Cs4AgAuBi2 [C2/m] | PBE0 (remark: doubtful: it includes the strain energy of another functional's geometry) | energy of mixing from Cs2AuBi and Cs2AgBi in the Cmcm structure: 1.779 meV/atom
Cs8Ag3AuBi4 [C2/m] | GGA-PBEsol | energy of mixing from Cs2AuBi and Cs2AgBi in the Cmcm structure: 0.605 meV/atom